Simulation summary

nitrogen vacancy (V_N) in the vicinity of the Si3N4/Si(111) interface, z = 1.2 Å into a-Si3N4 (z = 0 at interface 2), bonding neighbors: 3 Si | hybrid DFT (HSE06) (remark: one site in one model) | total spin moment in charge state 0: 1 μB | shortest distance between Si atoms on opposite sides of the vacancy, charge state 0: 2.75 Å | largest local magnetic moment by Hirshfeld analysis, on Si, charge state 0: 0.31 μB
near-interface Si dangling bond with three Si neighbours in Hf0.5Zr0.5O2/SiO2/Si(001), interface 4 (lower Si(001) face in contact with SiO2), 0.7 Å into the Si | hybrid DFT (HSE06) (remark: one site in one model) | total spin moment in charge state -1: 0.00 μB | d(Si–Si), shortest bond of the Si atom, q = -1: 2.355 Å | IAO charge on the silicon atom (q = -1): -0.34 e
a Si dangling bond (backed by three Si) with added H near the interface of Al2O3 on Si(001), 0.6 Å into the Si from interface 2, the lower (001) face of Si against Al2O3 | hybrid DFT (HSE06) (remark: one site in one model) | total spin moment in charge state 0: 0.00 μB
missing O atom with H added, near the boundary of amorphous HfO2 on amorphous InGa3Zn2O8, distance from interface 1 into the amorphous InGa3Zn2O8: 1.4 Å | hybrid DFT (HSE06) (remark: one site in one model; the passivant doesn't stay bonded at the defect) | total spin moment in charge state +1: 0.00 μB | shortest bond distance from the H atom, to a neighbouring O, charge state +1: 0.969 Å | IAO charge on the hydrogen atom (q = +1): 0.36 e
a regular Si-Si bond near the interface of SiO2 on Si0.5Ge0.5(001) strained to Si, 1.4 Å into the Si0.5Ge0.5 from interface 1, at a site bonded to 1 Ge + 1 O + 2 Si | hybrid DFT (HSE06) (remark: one site in one model) | total spin moment in charge state 0: 0.00 μB | shortest distance between Si atoms on opposite sides of the vacancy, charge state 0: 2.27 Å
H interstitial near the Al2O3/GaN(0001) interface, in a-Al2O3, 5.1 Å from interface 1 with the Ga face (0001) of GaN, relaxed with 1 O bond(s) at charge +1 and 1 Al bond(s) at charge -1 | hybrid DFT (HSE06) (remark: one site in one model) | total spin moment in charge state -1: 0.00 μB | shortest bond distance from the H atom, to a neighbouring Al, charge state -1: 1.623 Å | IAO charge on the hydrogen atom (q = -1): -0.27 e
an extra Al atom in amorphous SiOₓ with x = 1.75, charge +2, mean over cells' lowest sites | DFT (r2SCAN) (remark: the glass is a bond-switching model) | total magnetization: 1 μB
In-for-Mo substitution in a freestanding 2H-phase MoTe2 monolayer | hybrid DFT (HSE06) (remark: the spin is unsure; may be a broken-symmetry spin state; such sites, shapes and spins missed their lab check) | total spin moment, charge state -1: 2 μB
interstitial H near the a-Al2O3/a-InGaZn4O7 interface, z = 1.5 Å into a-Al2O3 (z = 0 at interface 2), nearest bonded atoms 1 O at q = +1 and 2 In at q = -1 | hybrid DFT (HSE06) (remark: one site in one model) | total spin moment in charge state +1: 0.00 μB | shortest bond distance from the H atom, to a neighbouring O, charge state +1: 0.962 Å | IAO charge on the hydrogen atom (q = +1): 0.37 e
La-for-W substitution in a freestanding 2H-phase WSe2 monolayer | hybrid DFT (HSE06) (remark: the spin is unsure; such sites, shapes and spins missed their lab check) | total spin moment, charge state +1: 2 μB | total spin moment, charge state 0: 3 μB | total spin moment, charge state -1: 2 μB
tin ad-atom on a free-standing SnO sheet one layer thick | hybrid DFT (HSE06) (remark: such sites, shapes and spins missed their lab check) | total spin moment, charge state +2: 0.0 μB | total spin moment, charge state +1: 1 μB | total spin moment, charge state 0: 0.0 μB | total spin moment, charge state -1: 1 μB | total spin moment, charge state -2: 0.0 μB
N on Se's site in free-standing monolayer GeSe (puckered) | hybrid DFT (HSE06) (remark: such sites, shapes and spins missed their lab check) | total spin moment, charge state -1: 0.0 μB | distance from N to the nearest Ge atom, charge state q = -1: 1.89 Å | Bader (QTAIM) charge of the N atom, q = -1: -1.63 e
missing O atom with N added, near the boundary of amorphous SiO2 on amorphous InGaZnO4, distance from interface 1 into the amorphous SiO2: 0.3 Å | hybrid DFT (HSE06) (remark: one site in one model) | total spin moment in charge state +3: 2 μB | shortest bond distance from the N atom, to a neighbouring O, charge state +3: 1.249 Å | IAO charge on the nitrogen atom (q = +3): -0.02 e | largest local magnetic moment by Hirshfeld analysis, on N, charge state +3: 1.25 μB
SiO2/Si(111), Si dangling bond (backed by three Si, a centre of the Pb family) near the interface, 0.9 Å from interface 2 on the Si side | hybrid DFT (HSE06) (remark: one site in one model) | total spin moment in charge state 0: 1 μB | d(Si–Si), shortest bond of the Si atom, q = 0: 2.329 Å | IAO charge on the silicon atom (q = 0): -0.01 e | largest local magnetic moment by Hirshfeld analysis, on Si, charge state 0: 0.58 μB
near-interfacial V_O in an amorphous HfO2/In2O3 bilayer, both layers amorphous, 0.3 Å from interface 2 in a-In2O3, coordinated by 2 Hf and 2 In | hybrid DFT (HSE06) (remark: one site in one model; the defect moves or rebonds away from this site) | total spin moment in charge state +2: 0.00 μB | shortest In-Hf internuclear distance across the vacancy with the defect in charge state +2: 3.19 Å
adatom of H on free-standing pentagonal monolayer PdS2 | hybrid DFT (HSE06) (remark: such sites, shapes and spins missed their lab check) | total spin moment, charge state +1: 0.0 μB | distance from H to the nearest S atom, charge state q = +1: 1.35 Å | h_H above the outer atomic plane (q = +1): 1.05 Å | Bader (QTAIM) charge of the H atom, q = +1: 0.07 e | total spin moment, charge state 0: 1 μB | distance from H to the nearest S atom, charge state q = 0: 1.35 Å
an O vacancy near the interface of amorphous Al2O3 on amorphous In3GaZn2O8, 5.2 Å into the amorphous In3GaZn2O8 from interface 2, at a site bonded to 2 In + 2 Zn | hybrid DFT (HSE06) (remark: one site in one model) | total spin moment in charge state +2: 0.00 μB | shortest distance between Zn atoms on opposite sides of the vacancy, charge state +2: 2.82 Å
vacant C site near the SiO2/4H-SiC interface, SiO2 on both polar faces, 4H-SiC(000-1) C face against SiO2, interface 2, 3.1 Å into the 4H-SiC, 4 Si nearest neighbours | hybrid DFT (HSE06) (remark: one site in one model) | total spin moment in charge state -1: 1 μB | shortest distance between Si atoms on opposite sides of the vacancy, charge state -1: 2.79 Å | largest local magnetic moment by Hirshfeld analysis, on Si, charge state -1: 0.26 μB
a Si dangling bond (backed by three C) near the interface of Al2O3 on 4H-SiC(0001), 0.9 Å into the 4H-SiC from interface 1, the Si face, (0001), of 4H-SiC against Al2O3 | hybrid DFT (HSE06) (remark: one site in one model) | total spin moment in charge state +1: 0.00 μB | shortest bond distance from the Si atom, to a neighbouring C, charge state +1: 1.793 Å | IAO charge on the silicon atom (q = +1): 1.22 e
free-standing hexagonal BN monolayer with one N atom replaced by Au | hybrid DFT (HSE06) (remark: such sites, shapes and spins missed their lab check) | total spin moment, charge state 0: 0.0 μB | distance from Au to the nearest B atom, charge state q = 0: 2.06 Å | Bader (QTAIM) charge of the Au atom, q = 0: -0.47 e | total spin moment, charge state -1: 1 μB | distance from Au to the nearest B atom, charge state q = -1: 2.07 Å | Bader (QTAIM) charge of the Au atom, q = -1: -0.70 e
aluminum ad-atom on a single freestanding sheet of 2H-phase WS2 | hybrid DFT (HSE06) (remark: a carrier spreads over the cell; such sites, shapes and spins missed their lab check) | total spin moment, charge state 0: 1 μB | distance from Al to the nearest S atom, charge state q = 0: 2.62 Å | h_Al above the outer atomic plane (q = 0): 1.84 Å | Bader (QTAIM) charge of the Al atom, q = 0: 0.95 e
interstitial H near the a-Al2O3/a-InGa3Zn2O8 interface, z = 6.4 Å into a-InGa3Zn2O8 (z = 0 at interface 1), nearest bonded atoms 1 O at q = +1 and 2 Zn at q = -1 | hybrid DFT (HSE06) (remark: one site in one model) | total spin moment in charge state -1: 0.00 μB | shortest bond distance from the H atom, to a neighbouring Zn, charge state -1: 1.609 Å | IAO charge on the hydrogen atom (q = -1): -0.52 e
Si substitutional at the Sn site of freestanding single-layer 1T-SnSe2 | hybrid DFT (HSE06) (remark: such sites, shapes and spins missed their lab check) | total spin moment, charge state +2: 0.0 μB | distance from Si to the nearest Se atom, charge state q = +2: 2.27 Å | Bader (QTAIM) charge of the Si atom, q = +2: 2.23 e | total spin moment, charge state +1: 1 μB | distance from Si to the nearest Se atom, charge state q = +1: 2.28 Å | Bader (QTAIM) charge of the Si atom, q = +1: 2.24 e
O vacancy near the interface of m-HfO2(001) on a-SiO2, 1.7 Å into monoclinic HfO2 from interface 2, site bonded to 3 Hf | hybrid DFT (HSE06) (remark: one site in one model) | total spin moment in charge state -1: 1 μB | shortest distance between Hf atoms on opposite sides of the vacancy, charge state -1: 3.28 Å | largest local magnetic moment by Hirshfeld analysis, on Hf, charge state -1: 0.25 μB